low-cristobalite SiO2(101) carrying 4.9 single (Q³) SiOH groups per 100 Å², reaction O-AlMe(OiPr)* + NH2 → O-AlMe(OCMe2)* + NH3 (hydrogen abstraction by a radical; following O-H* + AlMe2(OiPr) → O-AlMe(OiPr)* + CH4; the grafted Al is bonded to one O and one OH of the surface), slab area 1.63 nm² per cell
functional: RPBE//r2SCAN+rVV10
remark: not checked against measurements
overall reaction energy at the most favourable site found (isolated reactants → isolated products): -0.76 eV

amorphous oxide with a metal composition of In:Ga:Zn = 1:2:1, Ga atom (bonded to 4 O; 3.83 Å from the defect) at an O vacancy holding two H (charge +2; as one H on metal and a hydroxyl; the missing O was bonded to 2 In, 1 Ga and 1 Zn; nearest metals Zn at 2.0 Å, In at 2.2 Å, In at 2.3 Å, Ga at 2.5 Å and In at 3.4 Å)
functional: DFT (r2SCAN)
remark: such values missed their lab check; a learned potential made the glass
gallium-71 quadrupolar coupling C_Q: 14.6 MHz
EFG tensor asymmetry: 0.58

B3 aluminum arsenide, complex of a substitutional O impurity at the As site and a substitutional Si impurity at the Al site, charge 0, C3v symmetry, local vibrational mode: the 2nd highest of 8, mostly of atoms other than the defect's O and Si
functional: RPBE at r2SCAN's lattice
remark: may lie within the host's longitudinal optical band
harmonic vibrational frequency (64-site supercell, single k-point): 410 1/cm

rutile GeO2 (P42/mnm), F on O's site next to Sb on Ge's site, charge 0
functional: DFT (r2SCAN)
Q_O (Bader, single atom at r = 2.2 Å from the defect centre): -1.30 e
Q_Ge (Bader, single atom at r = 2.3 Å from the defect centre): 2.61 e
⟨q_Bader⟩ over 2 O atoms at 2.4 Å from the defect centre: -1.30 e
Q_Ge (Bader, single atom at r = 2.6 Å from the defect centre): 2.59 e
⟨q_Bader⟩ over 3 O atoms at 2.7 Å from the defect centre: -1.30 e
⟨q_Bader⟩ over 2 O atoms at 2.8 Å from the defect centre: -1.29 e

wurtzite gallium nitride (#186), complex of a substitutional Al impurity at the Ga site and a substitutional Li impurity at the Ga site, charge 0, spin 1, about C1 symmetry, nucleus: Al with 4 N at 1.84 to 1.92 Å, part of the defect, 3.86 Å from the atom with the most spin
functional: DD-PBE0 on HSE06 geometries
²⁷Al quadrupolar coupling constant: -5.22 MHz
N↑ − N↓ in the atom's Voronoi cell: -0.001 electrons

Zn2SiO4 (amorphous), reaction Si-O + HCl → Si-Cl + H-O of one molecule with one Si-O bond, typical-bond average, N = 3
functional: rev-vdW-DF2 on r2SCAN+rVV10 geometries
remark: the same calculation in r2SCAN+rVV10 missed its lab check on reaction energies; a learned potential made the glass; the search is unsure in glasses with a metal; many such bonds gave no path; at some sites the attacked bond doesn't fully break; at some sites it includes a lasting rearrangement of the glass
ΔE_rxn (vs. free molecule + empty glass, negative = favourable): 1.75 eV

a CuInP2S6-type monolayer of AgScP2Se6, in a form with no polar shift, on the polar form's lattice
functional: DFT (LDA)
remark: not checked against measurements; it has no polar well
energy difference from the polar phase: 0.0 meV per 10-atom cell

Nb on Ti's site in amorphous Ti38B25N37, mean over sites
functional: DFT (r2SCAN)
remark: not checked against measurements; a learned potential made the glass; the electronic state varies in some hops; sites were chosen for an easy hop of the host's atom
hopping barrier to a neighbouring vacant Ti site: 1.57 eV
vacancy-mechanism activation energy referenced to Ti self-diffusion, ΔEm − Eb with Eb positive for attraction: 0.38 eV

the reaction CH3CH(CH2)CH3* → CH3C(CH2)CH3* + H* on Al/Cu-terminated η2-CuAl(001) (axes b < c < a)
functional: rev-vdW-DF2
remark: the barrier may be too low, as DFT didn't follow the whole path
C–H distance in the transition state, breaking bond: 2.10 Å
ν‡ (magnitude of the imaginary frequency, fixed slab): 127 1/cm
Q_ads^TS (Bader, net): -0.83 e
ZPE correction to the forward barrier: -0.14 eV

bare Mo(110), N atom (bonded to 2 C and W, and to Mo of the surface) of intact adsorbed W(NtBu)2(NMe2)2, coverage 0.65 per nm²
functional: PBEsol ΔSCF on r2SCAN+rVV10 geometries
remark: not checked against measurements; partly dissociated, with a bond stretched by over 18%; at best metastable, as a reacted form is lower
core-level N 1s binding-energy shift (relative to N bonded to 2 C and W in gaseous W(NtBu)2(NMe2)2, after adding the adsorbate-free surface's work function): -0.40 eV

indium gallium oxide (amorphous, 1 In per 5 Ga), Ga atom (bonded to 4 O; 2.32 Å from the defect) at interstitial H (charge -1; as H on metal; nearest metals Ga at 1.7 Å, In at 1.8 Å, Ga at 2.3 Å, In at 2.8 Å and Ga at 3.6 Å)
functional: HSE06 on r2SCAN geometries
remark: such values missed their lab check; a learned potential made the glass; usually not the lowest form at this charge
gallium-71 quadrupolar coupling C_Q: 23.9 MHz

perovskite cell of 8 SrTiO3 units with co-substitution of 4 Sr by Nd and 4 Ti by Al, one SQS cell, fully relaxed to zero stress, Cc symmetry, pseudocubic axes with a ≤ b ≤ c, single domain at 0 K, constant strain
functional: DFT (PBEsol)
remark: the same calculation in r2SCAN+rVV10 missed its lab check; omits the quantum motion that keeps real SrTiO3 non-polar
lowest eigenvalue of ε(0): 38.3
middle eigenvalue of ε_static: 42.5
largest principal zero-frequency dielectric constant: 55.9

indium zinc oxide (amorphous, 5 In per 1 Zn), O atom (bonded to 3 In; 3.62 Å from the defect) at an O vacancy (charge 0; the missing O was bonded to 4 In; nearest metals In at 1.9 Å, In at 2.3 Å, In at 2.5 Å, In at 2.7 Å and Zn at 3.1 Å)
functional: HSE06 on r2SCAN geometries
remark: such values missed their lab check; a learned potential made the glass; it may ionize in a larger cell
NQCC C_Q for ¹⁷O: 5.20 MHz

amorphous Ga-Zn oxide (Ga:Zn = 1:5), Zn atom (neighbours O at 1.95, 1.97, 1.99 and 2.02 Å; nearest metal Zn at 2.90 Å; 2.44 Å from the defect) at interstitial H (charge +1; as a hydroxyl; nearest metals Zn at 2.4 Å, Zn at 2.6 Å, Zn at 3.1 Å, Ga at 3.1 Å and Zn at 3.1 Å)
functional: LAK on r2SCAN geometries
remark: such values missed their lab check; a learned potential made the glass
⁶⁷Zn NQCC (C_Q): 18.1 MHz
EFG tensor asymmetry: 0.65

amorphous oxide with a metal composition of In:Ga:Zn = 2:1:1, O atom (bonded to 2 In and 1 Zn; 3.37 Å from the defect) at an O vacancy holding one H (charge -1; as H on metal; the missing O was bonded to 2 In and 1 Ga; nearest metals In at 2.0 Å, In at 2.1 Å, Ga at 2.1 Å, Zn at 2.7 Å and Zn at 3.2 Å)
functional: DFT (r2SCAN)
remark: not checked against measurements; a learned potential made the glass; it may ionize in a larger cell; metals trap two of the electrons, and in HSE06 such forms are almost never as stable as charge +1; without the cell's charged background, about 0.2 eV higher per unit of positive charge; with the core hole its sign may differ
initial-state oxygen 1s core-electron binding energy minus its mean value in the film without defects: -0.73 eV
initial-state ΔBE(O 1s) vs. the same atom without the defect: -0.13 eV

gaseous MoH2(EtCp)(HCOO)
functional: PBE0-D3(BJ)//ωB97X-D3(BJ)
E(triplet) − E(singlet): 2.0 kJ mol⁻¹